Calculated properties

Q: What does HSE06 give for an O vacancy with added H and F near the interface of monoclinic HfO2(001) on amorphous SiO2 (located in the monoclinic-phase HfO2, 0.2 Å off interface #1) (remark: one site in one model; includes a wider rearrangement of the stack; not checked against measurements)?
A: The binding energy (positive if bound) relative to a free H atom and a free F atom (charge -1 before and after) is 8.27 eV.